First-principles data

Calculations on the etch step ClF(g) → Cl (on the site's own Si) + F (on the site's own Si), with the surface's Si-Si (the named bond) and Si-F parted (the first reaction of ClF near the Si-Si back bond of (*Si)3SiF) on Si(111) whose top-layer Si atoms each carry one F (1.15 nm² surface cell) with HSE06-D3(BJ)//r2SCAN+rVV10 (remark: not checked against measurements) yield a ΔE_ads before reaction (negative if bound) of -0.09 eV and a reaction energy ΔEr from the isolated reactants to the product of -3.70 eV. Calculations on the etch step (*Ge)2(*GeCl)GeCl + HCl(g) → (*Ge)2GeCl2 + *GeHCl (HCl breaking the Ge-Ge dimer bond) on Ge(100) 2×1 with both atoms of every dimer bearing one Cl (1.28 nm² surface cell) with rev-vdW-DF2//r2SCAN+rVV10 (remark: not checked against measurements) yield a ΔE_ads before reaction (negative if bound) of -0.13 eV and a reaction energy ΔEr from the isolated reactants to the product of 0.22 eV. Calculations on the etch step (*O)2SiF2 + PF3(g) → (*O)SiF3 + *OPF2 (PF3 breaking the Si-O back bond; once the site has reacted with 1 HF) on amorphous SiO2 slab terminated with OH at an areal density of 4.1 nm⁻² (site: Si, initial bonds: F 1.57 Å, F 1.58 Å, O 1.60 Å, O 1.61 Å, bond broken: 1.61 Å, cell area: 1.45 nm²) with r2SCAN+rVV10 (remark: not checked against measurements; one patch of a glass that a learned potential made; one site of one small amorphous model; the surface is metastable, as it has a lower form) yield a ΔE_ads prior to reaction (< 0 when bound) of -0.56 eV, an energy of the product state with respect to the non-interacting reactants of -0.30 eV and an E(product) − E(separated reactants) at the best site found of -0.35 eV. With HSE06-D3(BJ)//r2SCAN+rVV10, we obtain for the reaction Ge2H6(g) → GeH3* + GeH3* (dissociative adsorption) at two bonded surface atoms (bare Ge and bare Ge) on H-terminated Si(110) except at the reaction site (1.25 nm² surface cell) (remark: not checked against measurements) an adsorption energy of the reactant before it reacts (negative values mean binding) of -0.62 eV and an E(product, best site found) − E(separated reactants) of -2.31 eV. Calculations on the etch step CF4(g) → CF3 (on 1 Ga and 1 N) + F (on 1 Ga) (CF4 breaking its C-F bond) on bare GaN(10-10) (0.99 nm² cell) with rev-vdW-DF2//r2SCAN+rVV10 (remark: not checked against measurements) yield a ΔE_ads prior to reaction (< 0 when bound) of -0.20 eV and an energy of the product state with respect to the non-interacting reactants of -2.58 eV.